* cubic SrTiO3 (Pm-3m), neutral vacancy on the oxygen sublattice, vs. pure elements, 40 atoms/cell: r²SCAN+D3(BJ)-ATM (remark: doubtful) formation energy 6.0 eV
* RhAu2Zn3 (P4/mmm), neutral zinc antisite on the gold site, vs. pure elements, 24 atoms/cell: DFT (r2SCAN) formation energy 0.3 eV
* Mo2Ir5Pt (Amm2), neutral platinum antisite on the iridium site (site 3 of 3), vs. pure elements, 32 atoms/cell: PET-OMAD-S (machine-learned potential) formation energy 0.2 eV
* In5Al3As4Sb4 (R3m), neutral oxygen interstitial defect, vs. pure elements, 48 atoms/cell: DFT (r2SCAN) formation energy -1.0 eV
* PdAu7Ag4 (P-1), neutral vacancy on the gold sublattice (site 3 of 4), vs. pure elements, 24 atoms/cell: hybrid DFT (HSE06) (remark: doubtful: it includes the strain energy of another functional's geometry) formation energy 0.9 eV
* Zr2S3 (P-31c), neutral native sulfur interstitial, 40-site supercell, μ_S at the S-rich limit: hybrid DFT (HSE06) (remark: doubtful: it includes the strain energy of another functional's geometry) formation energy 1.6 eV
* MoZnInF6 (P312), neutral native molybdenum interstitial, vs. pure elements, 27 atoms/cell: DFT (r2SCAN) formation energy 4.4 eV
* MgCdZnSe3 (Cm), neutral vacancy on the selenium sublattice (next to 1 Cd, 1 Mg and 2 Zn), vs. pure elements, 36 atoms/cell: r²SCAN+D4 (remark: doubtful: it includes the strain energy of another functional's geometry) formation energy 3.7 eV
* YbSi3 (I4/mmm), neutral vacancy on the ytterbium sublattice (12-fold site), 64-site supercell, μ_Yb at the Yb-rich limit: DFT (PBEsol) formation energy 3.1 eV
* Ta4AlSi (P4/mcc), neutral vacancy on the silicon sublattice, vs. pure elements, 24 atoms/cell: WC (remark: doubtful: it includes the strain energy of another functional's geometry) formation energy 3.6 eV
* CsHg2InTe4 (I222), neutral native mercury interstitial, vs. pure elements, 32 atoms/cell: DFT-LDA (remark: doubtful: it includes the strain energy of another functional's geometry) formation energy 0.0 eV
* Sc4Ir2In (R-3m), neutral vacancy on the scandium sublattice (10-fold site), vs. pure elements, 49 atoms/cell: r²SCAN+SOC formation energy 2.2 eV
* Cd2SSe (Pmm2), neutral vacancy on the selenium sublattice (site 1 of 3), vs. pure elements, 32 atoms/cell: r²SCAN+rVV10 formation energy 2.9 eV
* VWMoMn (F-43m), neutral vacancy on the molybdenum sublattice, vs. pure elements, 32 atoms/cell: SOGGA (remark: doubtful: the cells may be in different spin or electronic states, so their differences needn't come from the stated change) formation energy 2.3 eV
* SnHfNb2S8 (P2/m), neutral tin antisite on the niobium site (site 1 of 2), vs. pure elements, 24 atoms/cell: rev-vdW-DF2 (remark: doubtful: it includes the strain energy of another functional's geometry) formation energy 2.4 eV
* Hf3TaS4Se4 (Cm), neutral vacancy on the selenium sublattice (site 1 of 4), vs. pure elements, 24 atoms/cell: optB88-vdW (remark: doubtful: it includes the strain energy of another functional's geometry) formation energy 3.7 eV
* Sc3In2AlN6 (P-3m1), neutral aluminum antisite on the scandium site (site 1 of 2), vs. pure elements, 36 atoms/cell: DFT-LDA (remark: doubtful: it includes the strain energy of another functional's geometry) formation energy 2.3 eV
* Mg2Ga5 (I4/mmm), neutral Ga vacancy (9-fold site), 28-atom cell, Ga-rich: DFT (PBEsol) formation energy 1.0 eV
* La4BiAs2 (P2_1/m), neutral neon interstitial defect, vs. pure elements, 28 atoms/cell: SevenNet-l3i5 (machine-learned potential) formation energy 0.8 eV
* MgZnGa4O8 (R3m), neutral vacancy on the gallium sublattice (6-fold site), vs. pure elements, 56 atoms/cell: DFT (r2SCAN) formation energy 9.4 eV
* Hf5Te8 (C2/m), neutral boron interstitial defect, 26-site supercell, μ_Hf at the Hf-rich limit: DFT (r2SCAN) formation energy 2.3 eV
* BaMg2 (P6_3/mmc), neutral vacancy on the magnesium sublattice (6-fold site), 36-site supercell, μ_Ba at the Ba-rich limit: vdW-DF3-opt2 formation energy 0.8 eV
* Pd5Se8 (I-4m2), neutral vacancy on the palladium sublattice (6-fold site), 26-site supercell, μ_Pd at the Pd-rich limit: DFT-LDA (remark: doubtful: it includes the strain energy of another functional's geometry) formation energy 2.2 eV
* Hf3FeCo2 (P-3m1), neutral Hf-on-Co antisite (site 2 of 3), 36-atom cell, from the pure elements: DFT (r2SCAN) formation energy 3.2 eV